DFT results

Q: What does the study of a defect (r2SCAN, against HSE06's band edges) give for a fluorine interstitial defect in rhombohedral BaCa₆O(PO₄)₄ [R3̄m]?
A: The defect's formation energy in mid-gap, under the growth that favours it is 0.95 eV and the interstitial's formation energy in mid-gap, from its element is -3.04 eV.

Q: What does the study of a defect (r2SCAN, against HSE06's band edges) give for a chlorine interstitial defect in hexagonal SiP₂O₇ [P6₃/m]?
A: The defect's formation energy in mid-gap, under the growth that favours it is 2.70 eV and the interstitial's formation energy in mid-gap, from its element is 1.50 eV.

Task: estimate the the study of a defect (r2SCAN, against HSE06's band edges) result for manganese incorporated on the selenium sublattice in orthorhombic TeSeO₄ [Ima2].
Answer: defect's formation energy in mid-gap, under the growth that favours it 1.95 eV and defect's formation energy in mid-gap on its cheapest site, under the growth that favours it 1.95 eV

Q: What does the study of a defect (r2SCAN, against HSE06's band edges) give for a lithium interstitial defect in ZnO?
A: The defect's formation energy in mid-gap, under the growth that favours it is -0.25 eV and the interstitial's formation energy in mid-gap, from its element is -1.64 eV.